crystal; space group; theory; remark; result
pyrochlore Ir₂La₂O₇; -; r²SCAN; the magnetic order is undecided; "largest local moment 0.35 μB; spontaneous magnetization 0.00 T; Fermi-level spin polarization magnitude 0.00 %; min(E_non-FM) − E_FM -3 meV per magnetic atom"
Ni₅S₈; F4̄3m, no. 216; r²SCAN; the magnetic order is undecided; "largest local moment 0.18 μB; spontaneous magnetization 0.00 T; Fermi-level spin polarization magnitude 8 %; min(E_non-FM) − E_FM 2 meV per magnetic atom"
Ni₁₂CuCa₇O₃₂; Cm, no. 8; r²SCAN+U; the magnetic order is undecided; "largest local moment 0.58 μB; spontaneous magnetization 0.02 T; min(E_non-FM) − E_FM 0.0 meV per magnetic atom"
Be₈OsMg₇Si₁₆P₃₂; P1, no. 1; r²SCANh; the magnetic order is undecided; "largest local moment 0.56 μB; spontaneous magnetization 0.02 T"
MnZn₇Cd₂₄O₃₂; Cm, no. 8; r²SCAN; -; "largest local moment 3.62 μB; spontaneous magnetization 0.00 T; Fermi-level spin polarization magnitude 0.00 %; min(E_non-FM) − E_FM -5 meV per magnetic atom"
Mn2Pt5Ge; Cmmm; r²SCAN; -; "largest local moment 4.14 μB; spontaneous magnetization 0.00 T; Fermi-level spin polarization magnitude 0.00 %; min(E_non-FM) − E_FM -34 meV per magnetic atom"
TlZn₄Tb₅; R3̄m, no. 166; r²SCAN; 4f moments left out; "largest local moment 0.06 μB; spontaneous magnetization 0.03 T; Fermi-level spin polarization magnitude 3 %"
Mo₁₃O₃₃; C2, no. 5; HSE06; -; "largest local moment 0.47 μB; spontaneous magnetization 0.00 T"
Cr₃Al₂CuS₈; R3m, no. 160; r²SCAN; -; "largest local moment 2.73 μB; spontaneous magnetization 0.00 T; min(E_non-FM) − E_FM -6 meV per magnetic atom"
Sn₁₅MnO₃₂; Fmmm, no. 69; r²SCANh; the magnetic order is undecided; "largest local moment 2.66 μB; spontaneous magnetization 0.06 T"
Nb2PdTe6; P-31m; r²SCAN+rVV10; the magnetic order is undecided; "largest local moment 0.49 μB; spontaneous magnetization 0.06 T; Fermi-level spin polarization magnitude 32 %; min(E_non-FM) − E_FM 1 meV per magnetic atom"
ZrCrAgS₄; Imma, no. 74; r²SCAN; -; "largest local moment 2.78 μB; spontaneous magnetization 0.00 T; min(E_non-FM) − E_FM -8 meV per magnetic atom"